First-principles data

According to HSE06, Sc on the Ge site (ScGe) in rutile GeO2 (charge 0, spin 1/2, about Cs symmetry, nucleus: Sc with 6 O at 1.96 to 2.16 Å, part of the defect, 2.16 Å from the atom with the most spin) (remark: transition-metal guests' couplings missed their lab check) has a ⁴⁵Sc HFC principal component Aii (smallest by absolute value) of -10.8 MHz, an intermediate-magnitude principal value of the ⁴⁵Sc hyperfine tensor of -11.6 MHz, a largest-magnitude principal value of the ⁴⁵Sc hyperfine tensor of -11.7 MHz and a ⁴⁵Sc contact hyperfine coupling due to core spin polarization of 1.17 MHz.